Calculated properties

polar o-phase (Pca21) ZrO2 (011) film with 4 layers of metal ions and vacuum on both sides, P_s along c, 1 × (F⁻ adsorbed on the + face, F replacing O on the − face) per cell of area 38 Å² by r²SCAN+rVV10 (remark: not checked against measurements; the k-mesh can miss a band edge) -> E_vac − E_CBM(bulk) at the positive polar face 4.04 eV, electron affinity of the P− face measured from the bulk E_C 2.25 eV
a free-standing (101) film of 4 cation layers cut from tetragonal (P42/nmc) HfO2, indexed on a 3.6 × 3.6 × 5.2 Å cell, bare by r²SCAN+rVV10 (remark: not checked against measurements; the k-mesh can miss a band edge) -> χ (bulk CBM, two-surface average) 2.51 eV
polar o-phase (Pca21) Hf0.5Zr0.5O2 (010) film with 4 layers of metal ions and vacuum on both sides, [001] polar axis, Hf and Zr on alternating atomic planes, pristine surfaces by one-shot HSE06 on r²SCAN+rVV10 orbitals and geometries (remark: not checked against measurements; the k-mesh can miss a band edge) -> χ (bulk CBM, two-surface average) 2.67 eV